Calculations on Mg₂ZnO₃ (magnesium zinc oxide) [Immm] (under biaxial strain of +1.5% in the (001) plane) with rigid-ion Morse (force field) yield a volume of 9.6 Å³ per atom.
Calculations on chalcopyrite ZnSiAs₂ (under biaxial strain of -3% in the (100) plane) with DFT (PBEsol) yield a lowest optical phonon at the zone centre (negative if imaginary) of 65.18 cm⁻¹.